DFT results

LAK on r²SCAN geometries run on amorphous phase of In-Ga-Zn-O with 3:2:1 cation stoichiometry, O atom (neighbours Ga at 1.86 Å (which has 3 O), Ga at 2.08 Å (6 O), In at 2.16 Å (4 O), In at 2.32 Å (6 O); 3.22 Å from the defect) at an O vacancy holding one H (charge 0; as H on metal; the missing O was bonded to 1 In, 2 Ga and 1 Zn; nearest metals In at 1.8 Å, Ga at 2.0 Å, Zn at 2.2 Å, Ga at 2.5 Å and Ga at 3.5 Å) (remark: not checked against measurements; a learned potential made the glass; it may ionize in a larger cell; this form is never the stable one in HSE06) finished: one-third of the trace of the ¹⁷O hyperfine tensor = -51.5 MHz, smallest-magnitude ¹⁷O A-tensor principal component = -40.6 MHz, intermediate-magnitude ¹⁷O A-tensor principal component = -40.9 MHz, principal ¹⁷O hyperfine coupling constant of largest magnitude = -72.9 MHz
HSE06 hybrid DFT run on monoclinic HfO2 (space group P21/c), vacancy of Hf, net spin 0 μB at charge 0 and 1 μB at charge -1 (remark: a lower electronic state was found; the carrier changes its orbital on the way; one vibration describes it poorly; from an extrapolated curve; such barriers missed their lab check, and real ones can be far lower) finished: height of the crossing point above the initial-state minimum in the configuration coordinate diagram, electron capture at q = 0 = 0.04 eV
r²SCAN with semicore states run on indium zinc oxide (amorphous, 1 In per 5 Zn), Zn atom (bonded to 5 O at 1.95 to 2.38 Å), pristine structure from quench run 1 (remark: such values missed their lab check; a learned potential made the glass) finished: QCC C_Q for Zn-67 = 23.5 MHz
PBEsol at r²SCAN's lattice run on beta-Si3N4 (space group P63/m), interstitial N, charge +1, C1 symmetry (remark: the structure may be metastable in r2SCAN) finished: nitrogen–nitrogen bond distance in the defect centre = 1.268 angstrom